First-principles data

O1 Zn1 in P6₃mc | LDA | CBM effective mass: 0.11 m0; vs experiment: O1 Zn1 (hexagonal, P63mc): electron mass = 0.27 m_e (300 K)
O8 Si3 Ti1 in P3m1, +3% biaxial strain in the (10-10) plane | r²SCAN (remark: doubtful) | CBM effective mass: 5.84 m0
SnSi4Ge5 in I-4, +1.6% uniaxial strain along [001], other dimensions held | GGA-PBEsol | CBM effective mass: 0.26 m0
Al1 B1 In2 N4 in I4̄ | PBEsol+D3 | CBM effective mass: 0.22 m0
InSc3Al2N6 in P3m1 | GGA-PBEsol | CBM effective mass: 0.34 m0
Mo2 S1 Se3, 2D sheet, -0.8% biaxial strain in its plane | r²SCAN | CBM effective mass: 0.53 m0
thenardite (Na2SO4) in Fddd, +3% biaxial strain in the (001) plane, other dimensions held | r²SCAN | CBM effective mass: 0.53 m0
TiSi2O6 in C2, -3% biaxial strain in the (001) plane | GGA-PBE (remark: doubtful) | CBM effective mass: 7.00 m0
Al2NbSbO8 in Cm | optB88-vdW | CBM effective mass: 0.62 m0
Mg3 S4 Zn1 in C2/m | LDA | CBM effective mass: 0.31 m0
Ga4 S1 Se3 in P3m1, +5.4% shear strain between [11-20] and [0001] | vdW-DF | CBM effective mass: 0.14 m0
Ba1 Pb7 S12 Zn4 in Pm | GGA-PBEsol | CBM effective mass: 0.31 m0
In1 Sb1 Se1 Te2, 2D sheet | WC | CBM effective mass: 0.28 m0
Mo1 Se3 Te1 W1 in P3m1, -2.4% uniaxial strain along [0001], other dimensions held | PBE+D3(BJ) | CBM effective mass: 0.47 m0
scheelite-type NaO₄I in I4₁/a, -3% biaxial strain in the (001) plane | GLLB-SC | CBM effective mass: 0.74 m0
Hf1 O4 Ti1 in Pmc2₁, -1.5% biaxial strain in the (100) plane | r²SCAN | CBM effective mass: 1.54 m0